Calculations on monoclinic KAgO₂ in P2₁/c, no. 14 with HSE06@PBE yield a theoretical bandgap energy of 2.0 eV.

Calculations on C_P in tetragonal ordered Ga₀.₂₅Al₀.₇₅P₀.₅Sb₀.₅ in P-4m2, no. 115 (substitution level 1/8) with PET-OMat-S (machine-learned potential) yield a substitution energy E_sub of 2.1 eV.

With PBEsol, we obtain for Ce substituting for Sn (site 1 of 2) in Sn3N4 in P31c (1 in 12) a substitution energy E_sub of -2.8 eV.

Calculations on the (001) surface plane of monoclinic Ga₂Al₂SiO₈ in C2/m, no. 12 (22.4 Å thick) with r²SCAN+D4 yield a surface energy σ of 1.9 J/m2.